Calculated properties

Within LC-ωPBE-D3(BJ)/SMD//B3LYP-D4 with no outer waters, the aqueous conversion of [Ce(C2H3O2)(OH)(H2O)5]⁺ (distorted dodecahedral, doublet, ligand bound by 2 carboxyl O) to [Ce(C2H3O2)(OH)(H2O)4]⁺ (pentagonal bipyramidal, doublet, ligand bound by 2 carboxyl O) (balanced by liquid water; ligand, in any protonation state: acetate) (remark: not checked against measurements) is found to have a standard Gibbs energy change at 25 °C of -4.8 kJ/mol.

Within PBE0-D3(BJ)/SMD//B3LYP-D4 with no outer waters, the aqueous conversion of [B(C6H5O2)(OH)2] (trigonal planar, singlet, ligand bound by 1 phenolic O, protonated at phenolic O) to [B(C6H4O2)(OH)] (trigonal planar, singlet, ligand bound by 2 phenolic O) (balanced by liquid water; ligand, in any protonation state: catecholate) (remark: not checked against measurements) is found to have a standard Gibbs energy change at 25 °C of -4.2 kJ/mol.